First-principles data

1. CoPdNi4 [No. 156], (11-20) surface plane, film 6.3 angstroms in thickness: HSEsol (remark: doubtful: the run may have ended in a false, metastable or unconverged electronic or spin state) mean density of states in a window of roughly ±0.2 eV centred on EF 0.195 states/eV per atom, spin polarisation in the vicinity of the Fermi level -10.65 %, maximum spin magnetic moment on a single atom 2.251 μB
2. BaCaNi [No. 11]: PET-OMat-S (machine-learned potential) E_f -0.07 eV atom⁻¹
3. InSn3Bi [No. 11]: DFT (PBEsol) volume 27.2 Å³/atom
4. LaFeAl11 [No. 2], neutral Al-site vacancy (next to 12 Al, 1 Fe and 1 La), supercell size: 26 atoms, reference: pure elements: r2SCAN meta-GGA energy of formation 1.03 eV
5. InSbGeTe4 [No. 160], free-standing 2D crystal, number of layers: 2: SCAN (remark: doubtful) ionization energy 4.48 eV
6. BaNi4O8 [R-3m], Br substituting for Ni (site 2 of 2), 1 in 8: HSE06 hybrid DFT net μ_spin per cell 7 μB, maximum spin magnetic moment on a single atom 1.758 μB
7. Ca3Ga2O6 [No. 139], substitutional N impurity at the O site (2-fold site), 16.7% N doping: r2SCAN meta-GGA lattice parameter a 3.778 Å, cell length c 19.19 Å, mean nearest-neighbor distance dNN of the dopant site 1.910 Å, volumetric strain based on volume per atom 1.872 %
8. Fr8HfZrTe8 [No. 38]: PET-MAD-S 1.6 (machine-learned potential) modulus of rigidity (Hill average) 2.79 GPa, Young's modulus (Voigt–Reuss–Hill average) 7.67 GPa, highest phonon frequency at q = 0 for the cell used in the calculation 234.8 1/cm, E_mix (ref. Fr4HfTe4 and Fr4ZrTe4, both I-42m) 0.029 meV per atom, ν (Hill average) 0.372, vL (polycrystal) 1.604 km/s
9. ZrAgAl, (001) slab, roughly 11 angstroms thick, using the ordered phase's crystallographic axes, outermost silver atoms replaced by gold: HISS+SOC E_vac − EF 4.00 eV
10. Ni6In2BiSb [No. 187], neutral In-site vacancy, supercell size: 30 atoms, reference: pure elements: mBEEF (remark: doubtful: it includes the strain energy of another functional's geometry) energy of formation 2.88 eV
11. Y2PdGa2 [No. 12], (010) surface plane, film 8.6 angstroms in thickness: r2SCAN meta-GGA mean distance to the closest neighbouring atom 2.682 Å, slab thickness d between the centres of the outermost atoms 6.845 Å, minimum interatomic distance 2.448 Å
12. TaNb2MoS8 [No. 187], neutral S-site vacancy (site 4 of 4), 48-atom simulation cell: HSE12s net μ_spin per cell 5.903 μB, maximum spin magnetic moment on a single atom 0.586 μB
13. HfNiSi3 [No. 65], (100) surface plane, film 3.9 angstroms in thickness: r2SCAN meta-GGA E_vac − EF 4.69 eV
14. HfCu2Si2 [No. 139], (100) surface plane, film 7.4 angstroms in thickness: HSE06 hybrid DFT E_vac − EF 4.75 eV
15. Fe11Si5 [No. 221], substitutional Sn impurity at the Fe site (next to 8 Fe), 4.55% Sn doping: rVV10 mean density of states in a window of roughly ±0.4 eV centred on EF 0.731 states/eV per atom, spin polarisation in the vicinity of the Fermi level 39.00 %, net μ_spin per cell 20.18 μB, maximum spin magnetic moment on a single atom 2.611 μB
16. RbLiZnO2 [No. 12]: r2SCAN meta-GGA E_f -1.68 eV atom⁻¹